Calculated properties

* Bi2SbAsO8 (P21): r²SCAN+rVV10 K$_0$ 125 GPa